## Ag1 Br5 Pu1 Tl1 [C2/c, #15]
r²SCAN+U results
abs(m_spin) on Pu (SOC): 4.65 Bohr magnetons
total m_s (with SOC): 4.86 μB per formula unit

## Br8 Hg2 Pd1 Tl1 [P-1, #2]
r²SCAN+rVV10 results
abs(m_spin) on Tl (SOC): 0.17 Bohr magnetons

## Co1 Pt1 Zn1 Zr1 [F-43m, #216]
r²SCAN results
abs(m_spin) on Co (SOC): 1.62 Bohr magnetons

## Ag2 K2 Pu1 Se4 [C2/m, #12]
r²SCAN+rVV10 results
abs(m_spin) on Pu (SOC): 4.10 Bohr magnetons

## O5 Pu2 [C2/c, #15]
r²SCAN+U results
abs(m_spin) on O (SOC): 0.11 Bohr magnetons

## Pu1 Sb2 Te6 Tl3 [C2/m, #12]
r²SCAN+rVV10 results
abs(m_spin) on Pu (SOC): 4.79 Bohr magnetons

## Mn1 Te2 [R-3m, #166]
r²SCAN+rVV10 results
abs(m_spin) on Mn (SOC): 3.63 Bohr magnetons
abs(m_spin) on Te (SOC): 0.19 Bohr magnetons
total m_s (with SOC): 3.17 μB per formula unit

## Cd1 Fe1 I4 [I-4, #82]
r²SCAN+U+rVV10 results
abs(m_spin) on Fe (SOC): 3.59 Bohr magnetons

## Ac2 Ca1 O6 Tc1 [P21/c, #14]
r²SCAN results
abs(m_spin) on Tc (SOC): 1.71 Bohr magnetons

## MnNi3Pt4 [Pmma]
r²SCAN results
abs(m_spin) on Mn (SOC): 3.87 Bohr magnetons
abs(m_spin) on Ni (SOC): 0.97 Bohr magnetons
abs(m_spin) on Pt (SOC): 0.33 Bohr magnetons
total m_s (with SOC): 7.91 μB per formula unit

## Cr2 K2 S6 U1 [C2/m, #12]
r²SCAN results
abs(m_spin) on Cr (SOC): 2.85 Bohr magnetons
abs(m_spin) on U (SOC): 1.74 Bohr magnetons
total m_s (with SOC): 7.88 μB per formula unit

## Co2 Ni5 Pt2 [C2/m, #12]
r²SCAN results
abs(m_spin) on Co (SOC): 2.11 Bohr magnetons
abs(m_spin) on Ni (SOC): 0.85 Bohr magnetons
abs(m_spin) on Pt (SOC): 0.34 Bohr magnetons
total m_s (with SOC): 8.51 μB per formula unit